compound, symmetry, case, method, IP [eV]
CaCrF5(11-2) surface, "C2/c, No. 15", -, r²SCAN+U, 6.74
Cs2Ni3S4, Fmmm, "(001) surface, no spin", r2SCAN, 2.58
Be2TeSe(102) surface, "I-42d, No. 122", -, r2SCAN, 5.83
barium metavanadate(001) surface, "C222, No. 21", -, r2SCAN, 5.56
Sb2Te2S, R-3m, (0001) surface, r²SCAN+rVV10, 5.01
K2LiAlH6(01-12) surface, "R-3m, No. 166", -, r2SCAN, 3.48
double perovskite NiMnIn2O6(111) surface, -, -, r²SCAN+U, 6.34
CuCdGaS3(010) surface, "Cm, No. 8", -, r2SCAN, 5.36
SrV2O5(101) surface, "Pmmn, No. 59", -, r2SCAN, 3.94
Cs4InI5(130) surface, "P4, No. 75", -, r²SCAN+rVV10, 5.10
LiSr3RuO6(01-12) surface, "R-3c, No. 167", -, r2SCAN, 3.05
dimorphite (tetraarsenic trisulfide), -, (010) slab, r²SCAN+D4, 6.03
Ba3Si4P6, P21/m, (10-1) surface, r2SCAN, 2.67
magnesium metasilicate(100) surface, "P-1, No. 2", -, r2SCAN, 7.82
CaSc2Te4(111) surface, "P2/m, No. 10", -, r²SCAN+rVV10, 5.11
disilicon dinitride oxide(110) surface, "Cmc21, No. 36", -, r2SCAN, 6.92